DFT results

amorphous InGaZnO$_{4}$ quenched at 270 K/ps, H atom (neighbours Zn at 1.72 Å (which has 3 O), In at 1.95 Å (4 O); nearest O at 2.62 and 2.63 Å) at an O vacancy holding one H (charge +1; as H on metal; the missing O was bonded to 2 In and 1 Zn; nearest metals Zn at 1.9 Å, In at 2.1 Å, In at 2.3 Å, Ga at 3.2 Å and Ga at 3.3 Å) by DFT-r2SCAN (remark: such values missed their lab check, which had only other elements; a learned potential made the glass) => ²H quadrupole coupling constant C_Q 0.056 MHz, electric-field-gradient (EFG) asymmetry η 0.14